First-principles data

| compound | symmetry | system | method | remark | result |
|---|---|---|---|---|---|
| SrCdSi3 | I4mm | - | PBE | - | density 4.368 g/cm³; mean distance to the nearest neighbour 2.708 Å; lattice constant a 4.639 Å; mean distance from the Cd site to its 5 nearest neighbours 2.701 Å |
| B2 MgPd | - | - | PBE | doubtful; without LO-TO splitting | top optical phonon 215 cm-1 |
| MgZn2O3 | R3, #146 | +2.4% (0001) biaxial strain | PBEsol | - | mean electron mass 0.21 m_e |
| VSe2 | - | sheet | r2SCAN | - | work function 5.34 eV |
| In2PSb | R3m | - | PBE | doubtful: differences from other cells or methods may come from unequal k-meshes, smearings or other settings | lowest optical phonon at the zone centre (negative if imaginary) 40.62 cm⁻¹ |
| Sr2CuO2Br | R-3m, #166 | - | PBEsol | - | lowest optical phonon at the zone centre (negative if imaginary) 56.36 cm⁻¹; mean electronic relative permittivity 3.903; long-wavelength refractive index (mean over directions) 1.976; birefringence (extraordinary less ordinary index) -0.066 |
| W2Mo | Cmme, #67 | +1.2% (001) biaxial strain | r2SCAN | - | density of states within about 0.2 eV of the Fermi level 0.447 states/eV per atom; energy relative to the unstrained cell 7.253 meV/atom; mean in-plane stress, positive in tension 6.180 GPa |
| Sn2PbSi5 | Cm | - | GFN1-xTB (tight binding) | without LO-TO splitting | top optical phonon 437 cm-1 |
| hexagonal antiperovskite NaBa3N | - | under +1.5% shear between [0001] and [1-100] | r2SCAN | - | mean distance to the nearest neighbour 3.030 Å |
| Cd3SSe2 | P3m1, #156 | - | PBE | without LO-TO splitting | top optical phonon 256 cm-1 |
| NiZnGa4 | C2/m | -2.25% biaxial strain in the (001) plane | LAK | - | density of states within about 0.2 eV of the Fermi level 0.302 states/eV per atom |
| Mn6BiO8 | Fm-3m, #225 | - | PBE+U | - | largest spin moment on one atom 4.400 μB |